At the r2SCAN + T-matrix and Boltzmann transport level, Pt on Zn's site in wurtzite ZnO in P63mc (neutral, 2 unpaired electrons, Pt relaxed off the site, 1e20 defects/cm³, averaged over directions) (remark: this method missed its lab check; leaves out scattering by the defect's spin or reorientation; rough, as an atom is too loosely held to be harmonic) shows a phononic thermal conductivity kph at 200 K of 29.7 W/(m·K), a phononic thermal conductivity kph at 400 K of 18.7 W/(m·K) and a phononic thermal conductivity kph at 600 K of 13.2 W/(m·K).
At the r2SCAN + T-matrix and Boltzmann transport level, Sn_As in cubic AsGa (1 × 10^20 defects per cm^3, each with charge +1 and 2 unpaired electrons, no phonon scattering by free carriers) (remark: this method missed its lab check on dopants that give free carriers; the defect's scattering is probably a little low; leaves out scattering by the defect's spin or reorientation; rough, as its electronic state depends on the k-points; sensitive to a small gap between the defect's levels) shows a phononic thermal conductivity kph at 200 K of 34.1 W/(m·K), a phononic thermal conductivity kph at 400 K of 19.4 W/(m·K) and a phononic thermal conductivity kph at 600 K of 13.6 W/(m·K).
According to r2SCAN + T-matrix and Boltzmann transport, Naᵢ in beta-N₄Si₃ in #176 (q = +1, defect density 1×10²⁰ cm⁻³, without phonon-carrier scattering, orientational average) (remark: this method missed its lab check on dopants that give free carriers; the defect's scattering is probably a little low; this method makes the pure crystal's conductivity far too high; rough, as an atom is too loosely held to be harmonic) has a phononic thermal conductivity kph at 200 K of 232 W/(m·K), a phononic thermal conductivity kph at 400 K of 108 W/(m·K) and a phononic thermal conductivity kph at 600 K of 69.4 W/(m·K).
According to HSE06 (partly with r2SCAN force constants) + T-matrix and Boltzmann transport, interstitial Co in 3C-SiC in F-43m (charge -1, no free-carrier scattering, 1e20 defects/cm³) (remark: the same calculation in r2SCAN missed its lab check on dopants that give free carriers; the defect's scattering is probably a little low; may not be converged in the phonon mesh) has a phononic thermal conductivity kph at 200 K of 334 W/(m·K), a phononic thermal conductivity kph at 400 K of 189 W/(m·K) and a phononic thermal conductivity kph at 600 K of 135 W/(m·K).
According to r2SCAN + T-matrix and Boltzmann transport, As on O's site in monoclinic HfO2 in P21/c (threefold O site, charge +5, As relaxed off the site, like an interstitial beside a vacancy, no free-carrier scattering, 1e20 defects/cm³, averaged over directions) (remark: this method missed its lab check on dopants that give free carriers; the defect's scattering is probably a little low; the host's anharmonic force constants fit less well than usual) has a phononic thermal conductivity kph at 200 K of 11.3 W/(m·K), a phononic thermal conductivity kph at 400 K of 6.81 W/(m·K) and a phononic thermal conductivity kph at 600 K of 5.07 W/(m·K).
According to PBEsol (partly with r2SCAN force constants) + T-matrix and Boltzmann transport, Mo on Al's site in wurtzite AlN in P63mc (charge -1, 4 unpaired electrons, no free-carrier scattering, 1e20 defects/cm³, averaged over directions) (remark: the same calculation in r2SCAN missed its lab check on dopants that give free carriers; the defect's scattering is probably a little low; leaves out scattering by the defect's spin or reorientation; rough, as an atom is too loosely held to be harmonic; rough, as its distortion may be an artifact of one k-point) has a phononic thermal conductivity kph at 200 K of 116 W/(m·K), a phononic thermal conductivity kph at 400 K of 81.0 W/(m·K) and a phononic thermal conductivity kph at 600 K of 61.8 W/(m·K).
According to PBEsol (partly with r2SCAN force constants) + T-matrix and Boltzmann transport, Er_Ga in zincblende GaSb in #216 (uncharged, Er shifted off its lattice site, akin to an interstitial next to a vacancy, 1E20 defects per cm³) (remark: the same calculation in r2SCAN missed its lab check; from a small supercell, whose images affect the defect strongly; the host's gap nearly or wholly closes in this functional) has a phononic thermal conductivity kph at 200 K of 12.7 W/(m·K), a phononic thermal conductivity kph at 400 K of 7.67 W/(m·K) and a phononic thermal conductivity kph at 600 K of 5.58 W/(m·K).
According to HSE06 (partly with r2SCAN force constants) + T-matrix and Boltzmann transport, Be_C in C in #227 (1 × 10^20 defects per cm^3, each with charge +1 and 3 unpaired electrons, no phonon scattering by free carriers) (remark: the same calculation in r2SCAN missed its lab check on dopants that give free carriers; leaves out scattering by the defect's spin or reorientation; from a small supercell, whose images affect the defect strongly) has a phononic thermal conductivity kph at 200 K of 2030 W/(m·K), a phononic thermal conductivity kph at 400 K of 716 W/(m·K) and a phononic thermal conductivity kph at 600 K of 540 W/(m·K).
At the HSE06 (partly with r2SCAN force constants) + T-matrix and Boltzmann transport level, H_Te in zincblende TeZn (q = +1, H relaxed into a vacancy–H_i-like complex, phonon–electron scattering omitted, n_def = 1 × 10^20 cm^-3) (remark: the same calculation in r2SCAN missed its lab check on dopants that give free carriers; the defect's scattering is probably a little low) shows a phononic thermal conductivity kph at 200 K of 8.92 W/(m·K), a phononic thermal conductivity kph at 400 K of 5.79 W/(m·K) and a phononic thermal conductivity kph at 600 K of 4.29 W/(m·K).
At the HSE06 (partly with r2SCAN force constants) + T-matrix and Boltzmann transport level, As_Mg in rocksalt MgO (charge state q = 0, spin S = 1/2, defect density 1×10²⁰ cm⁻³) (remark: the same calculation in r2SCAN missed its lab check; leaves out scattering by the defect's spin or reorientation) shows a phononic thermal conductivity kph at 200 K of 52.3 W/(m·K), a phononic thermal conductivity kph at 400 K of 29.4 W/(m·K) and a phononic thermal conductivity kph at 600 K of 19.9 W/(m·K).
At the HSE06 (partly with r2SCAN force constants) + T-matrix and Boltzmann transport level, Zn on Ga's site in α-Ga2O3 in R-3c (charge +1, 2 unpaired electrons, no free-carrier scattering, 1e20 defects/cm³, averaged over directions) (remark: the same calculation in r2SCAN missed its lab check on dopants that give free carriers; the defect's scattering is probably a little low; leaves out scattering by the defect's spin or reorientation; the change in the bonds probably reaches beyond the atoms calculated) shows a phononic thermal conductivity kph at 200 K of 19.3 W/(m·K), a phononic thermal conductivity kph at 400 K of 9.45 W/(m·K) and a phononic thermal conductivity kph at 600 K of 6.45 W/(m·K).
At the HSE06 (partly with r2SCAN force constants) + T-matrix and Boltzmann transport level, In_Zn in zincblende SeZn (1×10²⁰ cm⁻³ of defects in the +1 charge state, neglecting phonon-carrier scattering) (remark: the same calculation in r2SCAN missed its lab check on dopants that give free carriers; the defect's scattering is probably a little low) shows a phononic thermal conductivity kph at 200 K of 23.2 W/(m·K), a phononic thermal conductivity kph at 400 K of 11.3 W/(m·K) and a phononic thermal conductivity kph at 600 K of 7.11 W/(m·K).
According to r2SCAN + T-matrix and Boltzmann transport, Se_O in sapphire (Al₂O₃) (1E20 defects/cm3 of charge +4, Se shifted off its lattice site (interstitial-like, adjacent vacancy), no phonon scattering by carriers, direction-averaged) (remark: this method missed its lab check on dopants that give free carriers; the defect's scattering is probably a little low) has a phononic thermal conductivity kph at 200 K of 34.9 W/(m·K), a phononic thermal conductivity kph at 400 K of 17.9 W/(m·K) and a phononic thermal conductivity kph at 600 K of 13.0 W/(m·K).
According to r2SCAN + T-matrix and Boltzmann transport, Cl_P in zincblende GaP (neutral, Cl relaxed off-center, defect concentration 1 × 10²⁰ cm⁻³) (remark: this method missed its lab check; rough, as an atom is too loosely held to be harmonic) has a phononic thermal conductivity kph at 200 K of 32.8 W/(m·K), a phononic thermal conductivity kph at 400 K of 19.5 W/(m·K) and a phononic thermal conductivity kph at 600 K of 14.5 W/(m·K).
According to HSE06 (partly with r2SCAN force constants) + T-matrix and Boltzmann transport, Ag on Ge's site in zinc-blende GeSi in F-43m (ordered model, charge -1, no free-carrier scattering, 1e20 defects/cm³) (remark: the same calculation in r2SCAN missed its lab check on dopants that give free carriers; rough, as its electronic state depends on the k-points; the real, disordered material conducts heat much less well; the force constants are rough) has a phononic thermal conductivity kph at 200 K of 41.2 W/(m·K), a phononic thermal conductivity kph at 400 K of 26.2 W/(m·K) and a phononic thermal conductivity kph at 600 K of 20.6 W/(m·K).
At the r2SCAN + T-matrix and Boltzmann transport level, Si_In in w-InN (q = +1, defect density 1×10²⁰ cm⁻³, without phonon-carrier scattering, orientational average) (remark: this method missed its lab check on dopants that give free carriers; the defect's scattering is probably a little low) shows a phononic thermal conductivity kph at 200 K of 86.7 W/(m·K), a phononic thermal conductivity kph at 400 K of 46.3 W/(m·K) and a phononic thermal conductivity kph at 600 K of 32.0 W/(m·K).
According to PBEsol (partly with r2SCAN force constants) + T-matrix and Boltzmann transport, Ag_Zn in GaInO₄Zn in #160 (ordered structure, charge state +1, phonon-carrier scattering neglected, defect concentration 1×10²⁰ cm⁻³, directionally averaged) (remark: the same calculation in r2SCAN missed its lab check on dopants that give free carriers; the defect's scattering is probably a little low; the real, disordered material conducts heat much less well) has a phononic thermal conductivity kph at 200 K of 28.0 W/(m·K), a phononic thermal conductivity kph at 400 K of 13.0 W/(m·K) and a phononic thermal conductivity kph at 600 K of 8.64 W/(m·K).